{"formula": "MgAgCl3", "sg": "R-3, no. 148", "case": "(11-20) surface, film thickness 6.5 Å", "xc": "r²SCAN", "conduction band minimum below the vacuum level [eV]": 3.6}
{"formula": "SmScSi", "sg": "I4/mmm, no. 139", "case": "(001) surface, film thickness 7.8 Å", "xc": "PBEsol", "avg. NN distance rNN [Å]": 2.934, "slab thickness between the outermost nuclei [Å]": 5.462, "smallest interatomic separation [Å]": 2.844}
{"formula": "BaNi2As2O8", "sg": "R-3, no. 148", "case": "phosphorus-on-arsenic substitution, site fraction 1/8", "xc": "r2SCAN+rVV10", "total magnetic moment per cell [μ_B]": 16, "largest local spin magnetic moment μ_spin [μ_B]": 1.695}
{"formula": "FeNb2O6", "sg": "C2/m, no. 12", "case": "(001) surface, film thickness 17.9 Å", "xc": "HSE06", "conduction band minimum below the vacuum level [eV]": 2.2}
{"formula": "Ca2NbN3", "sg": "C2/c, no. 15", "case": "(110) surface, film thickness 10.8 Å", "xc": "HSE06", "ionisation energy [eV]": 2.9}
{"formula": "In5N2P3", "sg": "Cm, no. 8", "case": "neutral phosphorus interstitial, 30 atoms/cell", "xc": "r²SCAN", "maximum change in position of a host atom [Å]": 1.205}
{"formula": "FeCoNi4", "sg": "Pm, no. 6", "xc": "PBEsol+DMFT", "calculated energy gap [eV]": 0.0}
{"formula": "Ta3ReSe8", "sg": "Imm2", "case": "neutral Re-on-Ta antisite (site 2 of 2), 24-atom cell, from the pure elements", "xc": "r2SCAN+rVV10", "energy of formation [eV]": 0.8}
{"formula": "LaScAgGa", "sg": "F-43m, no. 216", "xc": "PET-MAD-S 1.6 (machine-learned potential)", "elastic stiffness constant C11 [GPa]": 80.94, "elastic stiffness constant C12 [GPa]": 55.08, "elastic stiffness constant C44 [GPa]": -2.55}
{"formula": "Ni4Cu4Zn", "sg": "I4/mmm, no. 139", "xc": "PET-OMat-S (machine-learned potential)", "volume per atom [Å^3/atom]": 11}
{"formula": "Rh2NiZn4", "sg": "I4/mmm, no. 139", "case": "gallium-on-zinc substitution, site fraction 1/16", "xc": "r²SCAN", "electronic density of states near the Fermi level (within about 0.4 eV) [states/eV per atom]": 0.232}
{"formula": "BeZnGe2As4", "sg": "I-4, no. 82", "case": "(100) surface, film thickness 11.0 Å", "xc": "HSE06", "surface energy σ [J m-2]": 1.0}
{"formula": "VNi", "sg": "P4/mmm, no. 123", "xc": "MS-B86bl", "remark": "doubtful: it includes the strain energy of another functional's geometry", "heat of formation [eV/atom]": -0.2}
{"formula": "TiSnSSe3", "sg": "Cm", "case": "sheet, 2 layers", "xc": "r²SCAN", "calculated energy gap [eV]": 0.0}
{"formula": "Y5Ge3", "sg": "P63/mcm, no. 193", "case": "magnesium-on-germanium substitution, site fraction 1/12", "xc": "r2SCAN+D3(BJ)-ATM", "electronic density of states near the Fermi level (within about 0.4 eV) [states/eV per atom]": 0.621}
{"formula": "La3RhIn4", "sg": "Im-3m, no. 229", "xc": "RPA@r2SCAN", "heat of formation [eV/atom]": -0.2}